Crystal	System	Theory	Remark	Co-P distance in the transition state (breaking bond) [Å]	Magnitude of the transition state's imaginary frequency (rigid slab) [cm-1]	Net Bader charge on the adsorbate in the transition state [e]	Zero-point correction to the forward barrier [eV]
reaction Co(PF3)* → Co* + PF3* on Co/Si-terminated CoSi(100) precovered with 15.4 Si per nm²	simulation cell of 1.17 nm² in the surface plane	rev-vdW-DF2	the barrier may be too high, as the path starts above the reactants' lowest state; the surface itself rearranges	2.90	76	-0.61	-0.04
the reaction Co(PF3)4* → Co(PF3)3* + PF3* on Si-terminated CoSi2(111)	-	rev-vdW-DF2	the saddle is mainly another motion than the bond's breaking	2.19	52	0.01	-0.01